Computed values

Formula & Symmetry & Method & Lowest Γ-point optical phonon frequency from a machine-learned potential (negative if imaginary) [cm^-1] & Highest Γ-point phonon frequency without LO-TO splitting (machine-learning potential) [cm^-1] & Lowest cell-doubling zone-boundary phonon frequency (MLIP, imaginary modes shown as negative) [cm^-1] & Largest imaginary phonon frequency from a machine-learning potential (given as negative, 0 if none) [cm^-1] & Maximum phonon frequency (machine-learning potential) [cm^-1] \\
\hline
tetragonal TlSn2I5 & I4/mcm & a learned potential, harmonic, on a structure that the potential relaxed and DFT didn't & -22 & 141 & -21 & -22 & 152 \\